Computed values

When a V_N center in non-crystalline O-Si-N (36.4 at.% Si and 18.2 at.% N, balance O) is calculated with HSE06 hybrid DFT (remark: this method failed its lab check in oxides; a learned potential made the glass; HSE06 spreads holes too much in silica), the std. dev. of the +1/0 charge transition level (above VBM, over sites) is 0.46 eV, the std. dev. of the 0/-1 charge transition level (above VBM, over sites) is 0.56 eV and the std. dev. of the +1/-1 charge transition level (above VBM, over sites) is 0.35 eV.